Simulation summary

Ir-substituted Mo(110) with 25% Ir in the first atomic layer
functional: r²SCAN+rVV10
remark: the added element's arrangement is assumed
d-band centre of top-layer Ir relative to the Fermi level: -2.23 eV
d-band centre of top-layer Mo relative to the Fermi level: -0.30 eV

Ir(111) under 1.5% of biaxial tension
functional: r²SCAN+rVV10
remark: the program warned about an electronic state
d-band centre of top-layer Ir relative to the Fermi level: -2.21 eV